Calculated properties

RuH(PF3)* on mixed Ru/Si-terminated RuSi(110) (CsCl structure)
functional: r2SCAN+rVV10//rev-vdW-DF2
remark: the same calculation in rev-vdW-DF2 missed its lab check
formation energy relative to Ru(s), HF(g), PH3(g) and H2(g): -2.38 eV

5-atom Mn cluster on the Cu(111) surface, unreacted with the surface
functional: RPBE
remark: the same calculation in r2SCAN+rVV10 missed its lab check
energy of the heaped or upright form less the flat-lying form: 0.42 eV

gaseous Si2H5Cl, name: chlorodisilane
functional: binary-encounter-Bethe (BEB) theory on Hartree-Fock orbitals with an ωB97M-V threshold
remark: not checked against measurements
electron ionization (EI) cross-section peak energy: 64 eV

gas-phase formation of Hf(HCOO)Cl3 and HCl from HfCl4 and HCOOH by protonolysis
functional: CCSD(T)//ωB97X-D3(BJ)
remark: the same calculation in ωB97M-V missed its lab check on transition metals' reaction enthalpies
ΔH of reaction at 298 K: -10.8 kJ mol⁻¹

Al at the (530)[001] Σ17 symmetric tilt GB in bcc Mo, one solute atom per 0.87 nm²
functional: DFT-r2SCAN
remark: not checked against measurements
ΔE_seg,FS from substitutional bulk Mo, minimum-energy site on either fracture surface, negative if bound: -1.21 eV

methylated a-SiO2 (SiOCH model) with 2.8 Si-CH3 and 1.4 OH per nm², reaction O-H* + RuCpEt(CO)2 → O-RuEt(CO)2* + CpH (RuCpEt(CO)2 = dicarbonyl(cyclopentadienyl)(ethyl)ruthenium) at a full inhibitor layer of (dimethylamino)trimethylsilane (bound by SiMe3(NMe2) + H* → SiC3H9* + C2H7N; 0.7 per nm²), 1.45 nm² cell
functional: HSE06-D3(BJ)//r2SCAN+rVV10
remark: not checked against measurements; one patch of a glass that a learned potential made; the slab may have a lower form
apparent activation energy relative to the separated reactants: 1.08 eV
activation barrier from the adsorbed state: 1.79 eV
increase in TS energy caused by the inhibitor, relative to the uninhibited surface, each at its best site: 0.56 eV
energy of the adsorbed products relative to the separated reactants: 0.63 eV
reaction energy from the separated reactants to the separated products: 1.58 eV

low-density amorphous InGaZnO4 (5.24 g/cm³), Zn atom (neighbours O at 1.84, 1.86, 2.07 and 2.13 Å; nearest metal Zn at 3.13 Å; 2.41 Å from the defect) at interstitial H (charge +1; as a hydroxyl; nearest metals Zn at 2.4 Å, Zn at 2.5 Å, In at 2.7 Å, Ga at 3.5 Å and In at 3.6 Å)
functional: HSE06 on r2SCAN geometries
remark: such values missed their lab check; a learned potential made the glass
⁶⁷Zn NMR quadrupolar coupling parameter C_Q: -35.6 MHz
EFG tensor asymmetry: 0.41

Si3N4 on the polar faces of Al0.25Ga0.75N, Si atom (bonded to 4 N at 1.69 to 1.74 Å; 5.0 Å into the amorphous Si3N4 from the interface at the N face (000-1) of Al0.25Ga0.75N) in a stack
functional: HSE06 ΔSCF
remark: atoms' shifts narrowly missed their lab check; one small model of the interface; the frozen core made Si's shifts 12% too large in test molecules
Si 2p core-electron binding energy shift (ΔCEBE), with the a-Si3N4 interior average set to zero: -0.47 eV

SiO2 on Si0.75Ge0.25(110) strained to Si, Si atom (bonded to 3 O at 1.61 to 1.64 Å and 1 Si at 2.38 Å; 1.1 Å from the defect's centre; 4.1 Å into the amorphous SiO2 from the interface) at an O vacancy (charge 0; 4.7 Å into the amorphous SiO2 from the interface) in a stack
functional: PBEsol ΔSCF on HSE06 geometries
remark: atoms' shifts narrowly missed their lab check; one small model of the interface; the frozen core made Si's shifts 12% too large in test molecules; includes this model's interface dipole
Si 2p core-level shift (CLS) from the mean binding energy inside the Si0.75Ge0.25 in the absence of the defect: 2.86 eV
initial-state component of the Si 2p binding-energy shift, referenced to the average peak position inside the pristine Si0.75Ge0.25: 0.98 eV
final-state shift ΔE_fin(Si 2p) relative to the defect-free Si0.75Ge0.25 interior mean: 1.88 eV

clean (110) surface of tungsten, reaction Hf(NMe2)4 → C8H23HfN4* + H* (by C-H scission; Hf(NMe2)4 = tetrakis(dimethylamido)hafnium) at a full inhibitor layer of trimethoxy(phenyl)silane (bound by SiPh(OMe)3 → SiC9H13O3* + ½ H2; 1.3 per nm²), less one molecule per cell,, 1.48 nm² cell, gas at 10 Pa
functional: transition-state theory on r2SCAN+rVV10
remark: not checked against measurements; with estimated vibrations
log₁₀ of the net reaction rate per surface site (s⁻¹) at 150 °C, side reactions ignored: 4.1
log₁₀ of the net reaction rate per surface site (s⁻¹) at 250 °C, side reactions ignored: 4.1
log₁₀ of the net reaction rate per surface site (s⁻¹) at 350 °C, side reactions ignored: 4.0

gas-phase dissociative electron attachment e⁻ + Y(MeCp)2 → Y(MeCp) + MeCp⁻
functional: r2SCAN-D4//ωB97X-D3(BJ)
remark: not checked against measurements; a ground state's spin is unsure
thermochemical threshold at 0 K: 2.83 eV

amorphous gallium zinc oxide with an atomic Ga:Zn ratio of 1:2, O atom (bonded to 1 Ga and 3 Zn; 3.69 Å from the defect) at interstitial H (charge +1; as a hydroxyl; nearest metals Zn at 2.5 Å, Zn at 2.5 Å, Zn at 2.7 Å, Zn at 2.9 Å and Zn at 3.2 Å)
functional: DFT-r2SCAN
remark: not checked against measurements; a learned potential made the glass; includes a lasting rearrangement of the glass; without the cell's charged background, about 0.2 eV higher per unit of positive charge; with the core hole its sign may differ
ΔEB(O 1s, initial state) with respect to the pristine-film O average: 0.35 eV
ΔEB(O 1s, initial state) with respect to the same site in the defect-free cell: 0.12 eV

sulfur-doped GaAs (F-43m) with a dopant concentration of 6.9×10²⁰ atoms/cm³ (3.12% of the arsenic replaced), periodic array of neutral dopants, at the undoped r2SCAN lattice
functional: DFT-r2SCAN
remark: not checked against measurements; rough, as the carriers share unlike valleys
calculated ΔEg from dopant-induced strain only: -0.026 eV

clean (111) surface of platinum, reaction RuCpEt(CO)2 → Ru(C5H5)Et(CO)* + CO* (RuCpEt(CO)2 = dicarbonyl(cyclopentadienyl)(ethyl)ruthenium), 1.07 nm² cell
functional: RPBE//r2SCAN+rVV10
remark: not checked against measurements; its electronic state is in doubt
ΔE, separated reactants → adsorbed products, annealed surface: -0.35 eV

Ru (space group Fm-3m), W_Ru at the (111) intrinsic stacking fault
functional: r2SCAN (VASP)
relaxation volume far from the fault: 2.5 Å^3

a-In–Ga–Zn–O with cation ratio In:Ga:Zn = 2:1:1, O atom (bonded to 2 In, 1 Ga and 1 Zn at 1.87 to 2.63 Å), defect-free, quenched sample 4
functional: DFT-r2SCAN
remark: such values missed their lab check; a learned potential made the glass; the sign means little, as η is near 1
¹⁷O quadrupole coupling C_Q (eQV_zz/h): 3.88 MHz
EFG tensor asymmetry: 0.94